We ran HLE17 on orthorhombic B2NP (Pmn21) (-2.25% axial strain in the [010] direction) and found that its theoretical band-gap energy is 1.68 eV.
We ran PBEsol on tetragonal CdMg2S5Zn2 (I-4m2) and found that its C13 is 56.85 GPa, its C33 is 86.03 GPa, its C44 is 30.29 GPa, its Poisson's ratio (Hill) is 0.346, its longitudinal sound velocity v_l (polycrystalline) is 5.251 km s⁻¹ and its isotropic aggregate V_S is 2.546 km s⁻¹.
When In3GaSe2S2 (R3m) (-1% biaxial strain in the (0001) plane) is calculated with rVV10, the frequency of the lowest Γ-point optical mode (negative values denote imaginary frequencies) is 20.10 1/cm.
We ran SevenNet-l3i5 (machine-learned potential) on AlB4N5 (I-4m2) and found that its atomic volume is 6.8 Å^3/atom.